Simulation summary

## non-crystalline Zr–O–N (34 at.% Zr, 62 at.% O and 4 at.% N)
r2SCAN with HSE06's shift results
remark: a learned potential made the glass
calculated band gap energy by the Tauc method: 4.19 eV
real part of the refractive index at 633 nm: 2.269

## non-crystalline Ca–Si–B–Al–O (13.8 at.% Ca, 11.3 at.% Si, 8.9 at.% B, 6.5 at.% Al and 59.5 at.% O)
r2SCAN with HSE06's shift results
remark: a learned potential made the glass
calculated band gap energy by the Tauc method: 6.46 eV
real part of the refractive index at 633 nm: 1.630

## non-crystalline Si–Y–O–N (23.6 at.% Si, 15.7 at.% Y, 40.7 at.% O and 20 at.% N)
r2SCAN with HSE06's shift results
remark: a learned potential made the glass
calculated band gap energy by the Tauc method: 4.76 eV
real part of the refractive index at 633 nm: 1.880

## amorphous Ti82Bi13Nb5 oxide
r2SCAN with HSE06's shift results
remark: a learned potential made the glass
calculated band gap energy by the Tauc method: 3.88 eV
real part of the refractive index at 633 nm: 2.459

## non-crystalline Si–Al–O–N (35.2 at.% Si, 1.9 at.% Al, 42.1 at.% O and 20.8 at.% N)
r2SCAN with HSE06's shift results
remark: a learned potential made the glass
calculated band gap energy by the Tauc method: 5.40 eV
real part of the refractive index at 633 nm: 1.653

## non-crystalline Si–Al–Li–B–O (18.3 at.% Si, 8.3 at.% Al, 8.3 at.% Li, 4.8 at.% B and 60.3 at.% O)
r2SCAN with HSE06's shift results
remark: a learned potential made the glass
calculated band gap energy by the Tauc method: 6.86 eV
real part of the refractive index at 633 nm: 1.523

## non-crystalline Si–B–Li–O (19 at.% Si, 15.6 at.% B, 2.6 at.% Li and 62.8 at.% O)
r2SCAN with HSE06's shift results
remark: a learned potential made the glass
calculated band gap energy by the Tauc method: 7.88 eV
real part of the refractive index at 633 nm: 1.468

## non-crystalline Si–Al–Ca–O–N (20.4 at.% Si, 13.5 at.% Al, 6.9 at.% Ca, 41.4 at.% O and 17.7 at.% N)
r2SCAN with HSE06's shift results
remark: a learned potential made the glass
calculated band gap energy by the Tauc method: 5.44 eV
real part of the refractive index at 633 nm: 1.726

## non-crystalline Ta–Bi–Ti–O (17.6 at.% Ta, 9.9 at.% Bi, 4.5 at.% Ti and 67.9 at.% O)
r2SCAN with HSE06's shift results
remark: a learned potential made the glass
calculated band gap energy by the Tauc method: 4.19 eV
real part of the refractive index at 633 nm: 2.213

## amorphous Ta86La14 oxide
r2SCAN with HSE06's shift results
remark: a learned potential made the glass
calculated band gap energy by the Tauc method: 4.76 eV
real part of the refractive index at 633 nm: 2.046

## amorphous Sb50As12S22Se16
r2SCAN with HSE06's shift results
remark: a learned potential made the glass; this method failed a lab check: Tauc gap, between like materials
calculated band gap energy by the Tauc method: 0.635 eV

## amorphous Si63Y37 oxide
r2SCAN with HSE06's shift results
remark: a learned potential made the glass
calculated band gap energy by the Tauc method: 6.46 eV
real part of the refractive index at 633 nm: 1.667

## amorphous Si62B32Zr6 oxynitride with 57% N
r2SCAN with HSE06's shift results
remark: a learned potential made the glass
calculated band gap energy by the Tauc method: 4.08 eV
real part of the refractive index at 633 nm: 1.852

## non-crystalline La–Hf–O–N (39.3 at.% La, 2.1 at.% Hf, 49.9 at.% O and 8.8 at.% N)
r2SCAN with HSE06's shift results
remark: a learned potential made the glass
calculated band gap energy by the Tauc method: 3.22 eV
real part of the refractive index at 633 nm: 2.194

## amorphous Ge63Pb37 oxide
r2SCAN with HSE06's shift results
remark: a learned potential made the glass
calculated band gap energy by the Tauc method: 3.86 eV
real part of the refractive index at 633 nm: 1.955

## amorphous Si62B38 oxynitride with 20% N
r2SCAN with HSE06's shift results
remark: a learned potential made the glass
calculated band gap energy by the Tauc method: 5.93 eV
real part of the refractive index at 633 nm: 1.568

## non-crystalline PSe (atomic ratio P:Se = 14:86)
r2SCAN with HSE06's shift results
remark: a learned potential made the glass; this method failed a lab check: Tauc gap, between like materials
calculated band gap energy by the Tauc method: 1.44 eV

## non-crystalline Si–Zr–B–O–N (30.3 at.% Si, 6.4 at.% Zr, 3.2 at.% B, 24 at.% O and 36.1 at.% N)
r2SCAN with HSE06's shift results
remark: a learned potential made the glass
calculated band gap energy by the Tauc method: 3.65 eV
real part of the refractive index at 633 nm: 1.954